rearranged form of amorphous HfO2 with F, then modified (O replaced by 2 F: 2.5 per nm²), recoil ejection of HfF4 from the surface, kick along the outward normal to the group HfF4 as a whole with ligands that it shared with its neighbours, which has 1 Hf-F, 1 Hf-O and 3 F-Hf bonds to the surface and whose Hf lies 1.86 Å below the highest atom, 1.19 nm² cell at 0 K, one trajectory after a recoil of 9.157 eV by r²SCAN molecular dynamics (remark: may be off, as the trajectory didn't conserve energy well; a learned potential made the glass) -> net spin moment inside the atomic spheres of the HfF₄ at 20.04 fs 0.00 μ_B, net spin moment inside the atomic spheres of the HfF₄ at 44.04 fs 0.00 μ_B, net spin moment inside the atomic spheres of the HfF₄ at 74.04 fs 0.00 μ_B, net spin moment inside the atomic spheres of the HfF₄ at 116.04 fs 0.00 μ_B, net spin moment inside the atomic spheres of the HfF₄ at 167.04 fs 0.00 μ_B, net spin moment inside the atomic spheres of the HfF₄ at 224.04 fs 0.00 μ_B